Computed values

Compound; Symmetry; Functional; Result; observed
tetragonal Tl2MnGeTe4; I-42m; r2SCAN+rVV10; "density ρ 6.98 g/cm^3; E_hull (compound itself excluded from the hull) -10 meV atom⁻¹; atomisation energy per atom 3.10 eV atom⁻¹"; -
orthorhombic yttrium(III) selenide; Fddd; r2SCAN+rVV10; "density ρ 4.82 g/cm^3; E_hull (compound itself excluded from the hull) -69 meV atom⁻¹; atomisation energy per atom 5.55 eV atom⁻¹"; density = 5.13 g/cm³
hexagonal Tm2Mn12InSn11; P-6m2; DFT-r2SCAN; "density ρ 7.92 g/cm^3; E_hull (compound itself excluded from the hull) 4 meV atom⁻¹; Fermi-level density of states 0.56 per eV per atom"; -
K3OBr; Pm-3m; DFT-r2SCAN; "density ρ 2.53 g/cm^3; E_hull (compound itself excluded from the hull) 2 meV atom⁻¹; atomisation energy per atom 2.85 eV atom⁻¹"; -
triclinic HfWO4; P-1; DFT-r2SCAN; "density ρ 10.21 g/cm^3; atomisation energy per atom 7.13 eV atom⁻¹"; -
titanium tin carbide MAX phase; P6_3/mmc; DFT-r2SCAN; "density ρ 6.31 g/cm^3; E_hull (compound itself excluded from the hull) -40 meV atom⁻¹; atomisation energy per atom 5.84 eV atom⁻¹; Fermi-level density of states 0.43 per eV per atom"; density = 6.36 g/cm³
hexagonal SrAgAs; P6_3/mmc; DFT-r2SCAN; "density ρ 6.02 g/cm^3; E_hull (compound itself excluded from the hull) -64 meV atom⁻¹; atomisation energy per atom 3.43 eV atom⁻¹"; -
cubic Mn23B6; Fm-3m; DFT-r2SCAN; "density ρ 6.76 g/cm^3; E_hull (compound itself excluded from the hull) 41 meV atom⁻¹; atomisation energy per atom 3.99 eV atom⁻¹; Fermi-level density of states 0.57 per eV per atom"; -
orthorhombic Mg3MnO4; Cmmm; r2SCAN+U; "density ρ 4.08 g/cm^3; E_hull (compound itself excluded from the hull) 21 meV atom⁻¹"; -
monoclinic Ca3RuO6; P2_1/c; DFT-r2SCAN; "density ρ 4.18 g/cm^3; E_hull (compound itself excluded from the hull) 7 meV atom⁻¹; atomisation energy per atom 5.36 eV atom⁻¹"; -
LaAgTa2O7; I-4m2; DFT-r2SCAN; "density ρ 7.37 g/cm^3; E_hull (compound itself excluded from the hull) 57 meV atom⁻¹; atomisation energy per atom 6.76 eV atom⁻¹"; -
orthorhombic VCr2C2; Cmcm; DFT-r2SCAN; "density ρ 6.18 g/cm^3; E_hull (compound itself excluded from the hull) 79 meV atom⁻¹; Fermi-level density of states 0.60 per eV per atom"; -
monoclinic Zr2Ta3Ge4; P2_1/c; DFT-r2SCAN; "density ρ 10.77 g/cm^3; E_hull (compound itself excluded from the hull) -54 meV atom⁻¹; atomisation energy per atom 6.32 eV atom⁻¹; Fermi-level density of states 0.33 per eV per atom"; -
AlB2; P6/mmm; DFT-r2SCAN; "density ρ 3.18 g/cm^3; E_hull (compound itself excluded from the hull) 18 meV atom⁻¹; atomisation energy per atom 5.37 eV atom⁻¹; Fermi-level density of states 0.12 per eV per atom"; density = 3.19 g/cm³ (298 K)
tetragonal SrRh4Si3; P4/mmm; DFT-r2SCAN; "density ρ 7.29 g/cm^3; E_hull (compound itself excluded from the hull) 28 meV atom⁻¹; atomisation energy per atom 5.60 eV atom⁻¹; Fermi-level density of states 0.34 per eV per atom"; -
tetragonal CaRhZn3; P4/nmm; DFT-r2SCAN; "density ρ 5.92 g/cm^3; E_hull (compound itself excluded from the hull) 70 meV atom⁻¹; atomisation energy per atom 2.76 eV atom⁻¹; Fermi-level density of states 0.49 per eV per atom"; -
tetragonal Fe4Co5; I4/mmm; DFT-r2SCAN; "density ρ 8.42 g/cm^3; E_hull (compound itself excluded from the hull) -2 meV atom⁻¹; atomisation energy per atom 4.90 eV atom⁻¹; Fermi-level density of states 0.33 per eV per atom"; -
rhombohedral Sr6BiAl(BO3)6; R-3; DFT-r2SCAN; "density ρ 4.68 g/cm^3; E_hull (compound itself excluded from the hull) -11 meV atom⁻¹; atomisation energy per atom 6.21 eV atom⁻¹"; -
NiGeO3; R-3; r2SCAN+U+rVV10; "density ρ 6.23 g/cm^3; E_hull (compound itself excluded from the hull) 24 meV atom⁻¹"; -
monoclinic In2AlAsSe2S; Cm; r2SCAN+rVV10; "density ρ 4.58 g/cm^3; atomisation energy per atom 3.61 eV atom⁻¹"; -
triclinic In2Ga4O9; P-1; DFT-r2SCAN; "density ρ 6.17 g/cm^3; E_hull (compound itself excluded from the hull) 15 meV atom⁻¹; atomisation energy per atom 4.78 eV atom⁻¹"; -
rhombohedral VNiRh2; R-3m; DFT-r2SCAN; "density ρ 10.26 g/cm^3; E_hull (compound itself excluded from the hull) 20 meV atom⁻¹; atomisation energy per atom 5.39 eV atom⁻¹; Fermi-level density of states 0.64 per eV per atom"; -
tetragonal Fe5Al4Si; P4/mmm; DFT-r2SCAN; "density ρ 5.77 g/cm^3; E_hull (compound itself excluded from the hull) 36 meV atom⁻¹; atomisation energy per atom 4.46 eV atom⁻¹; Fermi-level density of states 0.63 per eV per atom"; -
tetragonal Zr4AuIn3; P4/mmm; DFT-r2SCAN; "density ρ 8.83 g/cm^3; E_hull (compound itself excluded from the hull) 9 meV atom⁻¹; atomisation energy per atom 4.63 eV atom⁻¹; Fermi-level density of states 0.57 per eV per atom"; -
orthorhombic MgScCrS4; Imma; DFT-r2SCAN; "density ρ 2.93 g/cm^3; E_hull (compound itself excluded from the hull) 27 meV atom⁻¹; atomisation energy per atom 4.62 eV atom⁻¹"; -
B2 NiAl; Pm-3m; revTPSS; "density ρ 6.08 g/cm^3; Fermi-level density of states 0.41 per eV per atom"; density = 5.9 g/cm³ (298 K)
CeFeCo; Imma; DFT-r2SCAN; "density ρ 8.85 g/cm^3; E_hull (compound itself excluded from the hull) 127 meV atom⁻¹; atomisation energy per atom 4.48 eV atom⁻¹; Fermi-level density of states 1.03 per eV per atom"; -
monoclinic Cu2NiSiO5; C2/m; r2SCAN+U; "density ρ 4.82 g/cm^3; E_hull (compound itself excluded from the hull) 42 meV atom⁻¹"; -
LaVGe3; P63/mmc; DFT-r2SCAN; "density ρ 6.86 g/cm^3; E_hull (compound itself excluded from the hull) -45 meV atom⁻¹; atomisation energy per atom 4.69 eV atom⁻¹; Fermi-level density of states 0.12 per eV per atom"; -
triclinic LiSn(PO4)(OH); P-1; DFT-r2SCAN; "density ρ 3.67 g/cm^3; E_hull (compound itself excluded from the hull) 72 meV atom⁻¹; atomisation energy per atom 4.73 eV atom⁻¹"; -
hexagonal Nd10In3Te3; P-62m; DFT-r2SCAN; "density ρ 7.18 g/cm^3; E_hull (compound itself excluded from the hull) 21 meV atom⁻¹; Fermi-level density of states 0.71 per eV per atom"; -
tetragonal La4Mo2O11; P4_2/n; r2SCAN+U; "density ρ 6.39 g/cm^3; E_hull (compound itself excluded from the hull) 11 meV atom⁻¹"; -